Computed values

Task: estimate the HSE06 result for interstitial H in amorphous In-Sn-Zn oxide (In:Sn:Zn = 4:1:1) (18 sampled sites that can trap electrons, Fermi level at the conduction band minimum) (remark: a learned potential made the glass; not checked against measurements).
Answer: share of sites whose stable charge is +1 100 %